* zincospiroffite (Zn2Te3O8): py-sc-fermi, on r2SCAN's energies with HSE06's band edges (remark: or less) base-10 logarithm of the conduction-band electron concentration (cm⁻³) at T = 300 K 0.00
* inverse spinel Zn2SnO4 [Imma]: py-sc-fermi, on r2SCAN's energies with HSE06's band edges base-10 logarithm of the conduction-band electron concentration (cm⁻³) at T = 300 K 19.1, distance of the Fermi level below the conduction band edge (E_c − E_F) at 300 K -0.08 eV, log10 of the dissolved donor concentration in cm⁻³ 20.2
* ordered Mg0.75Hg0.25O [Pmn2_1]: py-sc-fermi, on r2SCAN's energies with HSE06's band edges base-10 logarithm of the conduction-band electron concentration (cm⁻³) at T = 300 K 17.6, distance of the Fermi level below the conduction band edge (E_c − E_F) at 300 K 0.06 eV, log10 of the dissolved donor concentration in cm⁻³ 18.0
* SrCaGe [Pnma]: py-sc-fermi, on r2SCAN's energies with HSE06's band edges base-10 logarithm of the conduction-band electron concentration (cm⁻³) at T = 300 K 20.0, distance of the Fermi level below the conduction band edge (E_c − E_F) at 300 K -0.18 eV, log10 of the dissolved donor concentration in cm⁻³ 20.0